At the r2SCAN meta-GGA level, Na4Mg2CS2 in P4/mmm (remark: without LO-TO splitting) shows a top zone-centre optical mode of 388 cm⁻¹.
According to GFN1-xTB (tight binding), rhombohedral ordered Sn0.125Si0.875C in R3m (+2.4% shear strain between [0001] and [1-100]) has an electron band mass of 0.86 m0.
According to LAK, rhombohedral Cd2PbGeO6 in R3 has a harmonic mean of the directional hole effective masses of 2.504 m0.
According to PW91, Nb in Im-3m (at 4 GPa) has a density of states N(E) averaged over approximately E_F ± 0.2 eV of 1.519 states/eV per atom and a ⟨v_F⟩ of 5.614 10⁵ m/s.